First-principles data

Ba3Al2Ge3 [Cmcm] / DFT-r2SCAN / R(450 nm): 50 % / R(550 nm): 48 % / R(633 nm): 48 % / R(650 nm): 47 %
AgMnF6 [P-1] / DFT-HSE06 / calculated energy gap: 2.29 eV
RbAg$_{5}$Se$_{3}$ [No. 125] / DFT-r2SCAN / shear elastic modulus: 11.5 GPa / E: 31.3 GPa / Poisson's ratio σ: 0.37 / density: 6.94 g/cm^3 / modulus of hydrostatic compression: 38.7 GPa / universal anisotropy: 0.81
Li$_{2}$MnZrS$_{4}$ [No. 10] / DFT-r2SCAN / calculated energy gap: 0.27 eV
Ca2Fe6P5 [I4/mmm] / DFT-r2SCAN / Ca 3d contribution to N(E$_{F}$) in states per eV per Ca atom: 0.090 / Fe 3d contribution to N(E$_{F}$) in states per eV per Fe atom: 0.54 / P 3p contribution to N(E$_{F}$) in states per eV per P atom: 0.14
BaEuFe$_{2}$O$_{5}$ [No. 123] / r²SCAN+U / fractional change in magnetic moment per fractional change in volume: 0.13 / modulus of hydrostatic compression: 136 GPa
MgMnSb [No. 129] / DFT-r2SCAN / largest sphere-integrated spin magnetisation: 3.73 μ_B
SrPb$_{2}$Br$_{6}$·5H$_{2}$O [No. 15] / DFT-r2SCAN / nearest-neighbour bond length d(O–H): 0.97 Å / nearest-neighbour bond length d(H–Br): 2.32 Å / nearest-neighbour bond length d(Sr–O): 2.52 Å / nearest-neighbour bond length d(Pb–Br): 3.02 Å
Ti$_{5}$Nb$_{5}$Ge$_{6}$ [No. 38] / DFT-r2SCAN / mean Ti Bader volume: 10.8 Å³ / mean Nb Bader volume: 17.1 Å³ / mean Ge Bader volume: 20.1 Å³
TbCuSO7H3 [#62] / r²SCAN+U / total mag. moment w/o 4f contribution: 1 μB per formula unit / magnetisation excluding the 4f contribution: 0.085 T
Ag$_{4}$I$_{2}$BrCl [No. 121] / r²SCAN+rVV10 / hole effective mass m$_{h}$* in the (001) plane: 1.2 m_0 / hole mass parallel to the c-axis: 1.5 m_0
Mg$_{2}$TcO$_{4}$ [No. 44] / DFT-r2SCAN / mean Mg Bader volume: 4.9 Å³ / mean Tc Bader volume: 10.4 Å³ / mean O Bader volume: 14.0 Å³